Computed values

We ran PBEsol on HSE06 geometries on a Bi–Zn defect pair (Bi(Si)–Zn(Si)) in Si (q = 0, S = 1/2, approximate Cs symmetry) (remark: probably depends on the cell's size) and found that its combined contribution of all bismuth atoms to the net spin magnetisation is 0.01 electrons, its combined contribution of all silicon atoms to the net spin magnetisation is 0.91 electrons and its combined contribution of all zinc atoms to the net spin magnetisation is 0.08 electrons.